PdPtZnTe6 (P312) by r2SCAN (remark: doubtful: it includes the strain energy of another functional's geometry) → enthalpy of formation -0.29 eV atom⁻¹
LiLu2FeO6 (R-3), ↑↑↓ by PBEsol+U → largest on-site spin moment 2.626 Bohr magnetons, ΔE vs. the FM-start solution -2.979 meV per Fe atom
Ga4Al4TeSe7 (P3m1) by r2SCAN+D3(BJ) → calculated Eg 1.03 eV
SnGe5SeTe5 (Pm) by r2SCAN → unit-cell edge length a 7.770 Å, cell length b 4.193 Å, cell length c 10.38 Å, crystallographic density Dx 5.897 g/cm^3, average distance from each atom to its closest neighbor 2.791 Å, angle between the a and c axes of the conventional cell 92.80 °